Computed values

Within HISS + transition-state theory with a kT/h prefactor, a silicon dangling bond with three carbon back bonds near the interface between SiO₂ and the polar surfaces of 4H-SiC (0.8 Å into the 4H-SiC from interface 1, the Si face, (0001), of 4H-SiC against SiO2, total charge +1, reaction: Si-F → bare Si + F in a nearby bond) (remark: one path at one site in one model; the bonds that change differ from those named; an end point may not be fully relaxed; not checked against measurements) is found to have a log10 of the reverse rate per second (at 125 °C) of -13.0 and a log10 of the reverse rate per second (at 400 °C) of -2.2.